DFT results

[r2SCAN meta-GGA] Ta3Nb on amorphous Al2O3 (remark: a learned potential made the glass): separated-electrode WF = 3.832 eV, W_sep (unrelaxed) = 3.023 J m⁻²
[r2SCAN meta-GGA] crystalline Hf/a-Al2O3 (remark: a learned potential made the glass): separated-electrode WF = 4.196 eV, W_sep (unrelaxed) = 3.992 J m⁻²